Q: What does HSE06 ΔSCF on r2SCAN+rVV10 geometries give for an N atom (in C11H24HfN3; bonded to 2 C and Hf; N-C 1.45 Å, N-Hf 2.03 Å) of reacted HfCp(NMe2)3 (turned into C11H24HfN3 (with H from the slab, on O)) on β-Si3N4(0001) surface with 6.0 OH and 6.0 NH groups per nm² (θ = 0.67 nm⁻²) (remark: not checked against measurements; the surface is metastable, as it has a lower form; other products may be lower)?
A: The nitrogen 1s core-electron binding-energy shift relative to N bonded to 2 C and Hf in gaseous HfCp(NMe2)3, averaged over 3 such atoms is 0.06 eV.